Calculated properties

compound & symmetry & system & method & remark & result & lab value \\
\hline
GaInPAs & R3m & +1.5% (0001) biaxial strain & DFT (LDA) & - & volume 24 Å³/atom & - \\
CoMnS$_{2}$ & R-3m & +1% strain applied along the [0001] axis & TPSS & - & density of states within about 0.2 eV of the Fermi level 0.568 states/eV per atom; mean Fermi velocity 4.164 10⁵ m/s; spin polarisation near the Fermi level -5.84 %; largest spin moment on one atom 3.948 μB & - \\
CrCoNa$_{2}$O$_{4}$ & P-3m1 & - & SevenNet-0 (machine-learned potential) & - & bulk modulus 84 GPa & - \\
Pd$_{3}$IrSi$_{4}$ & Pm & - & MACE-MPA-0 (machine-learned potential) & - & volume 15 Å³/atom & - \\
CrIn$_{2}$RbF$_{10}$ & Pmma & - & PBE+U & - & volume 15 Å³/atom & - \\
Al$_{2}$YLaO$_{6}$ & I-42m & -1.2% (001) biaxial strain & DFT-PBEsol & - & strain normal to the (001) plane 0.910 % & - \\
CZTS (Cu$_{2}$ZnSnS$_{4}$) & I-4 & - & revPBE & - & lowest optical phonon at the zone centre (negative if imaginary) 68.21 cm⁻¹ & - \\
FeLiP & P4/nmm & +1.5% strain applied along the [001] axis & PET-MAD-S 1.6 (machine-learned potential) & - & volume 13 Å³/atom & - \\
GaLi$_{3}$ & Fm-3m & constrained to the Li$_{3}$Ag lattice & MACE-MPA-0 (machine-learned potential) & - & bulk modulus 19 GPa & - \\
NbTl$_{3}$Se$_{4}$ & I-43m & under biaxial strain of +2% in the (110) plane, other dimensions fixed & DFT-PBE & - & energy relative to the unstrained cell 2.863 meV/atom; mean in-plane stress, positive in tension 0.742 GPa & - \\
ordered Mg$_{0.875}$Zn$_{0.125}$O & P2/m & at 4.5 gigapascals & DFT-PBE & - & theoretical band gap 3.8 eV & - \\
SnTiSe$_{4}$ & P3m1 & [0001] axis strained by +2.25%, remaining dimensions unchanged & PBE+D3(BJ) & without LO-TO splitting & highest zone-center phonon frequency 269 cm-1 & - \\
SrMn2Nb2O9 & Cmc21 & - & PBE+U & - & net magnetic moment 0.6 μB/atom & - \\
FeI3O9 & P63 & +0.8% uniaxial strain along [0001] & optB88-vdW & not the ground state; doubtful & net magnetic moment 0.4 μB/atom & - \\
wurtzite ZnS & P63mc & -2% uniaxial strain along [11-20] & DFT (LDA) & - & theoretical smallest direct gap 1.959 eV & unstrained ZnS (2H, P63mc): band gap 3.91 eV (2 K, gap at Gamma) \\
Ru$_{2}$SrCaO$_{6}$ & Imm2 & - & DFT-PBE & - & density of states within about 0.2 eV of the Fermi level 0.431 states/eV per atom; spin polarisation near the Fermi level -56.28 %; largest spin moment on one atom 1.375 μB & - \\